First-principles data

TiMoCAs [P63mc] | DFT-PBEsol | atomic volume: 12.9 Å³ per atom
Zn3Be2S4Se [I-4m2], +2.4% [100]/[001] shear strain | DFT-r2SCAN | avg. NN distance r_NN: 2.240 Å | shortest Be–neighbor distance in the first coordination shell: 2.148 Å | longest Be–neighbour distance in the first coordination sphere: 2.260 Å